Formula, Symmetry, Case, Method, Remark, Result
monoclinic ordered Ga0.8Al0.2As(010) surface, Cm, 4.1 Å film, AM05, doubtful: it includes the strain energy of another functional's geometry, E_surf 0.53 J/m^2
SiWO4, Cmmm, "(100) surface, 12.7 Å film", LDA, doubtful: it includes the strain energy of another functional's geometry, E_surf 1.79 J/m^2
trigonal Cd2Be2S3Te(11-20) surface, P3m1, 9.8 Å film, PBEsol, -, EA 3.78 eV
tetragonal LiCu3(100) surface, I4/mmm, 9.1 Å film, PBE, doubtful, density of states N(E) averaged over approximately EF ± 0.2 eV 0.274 states/eV per atom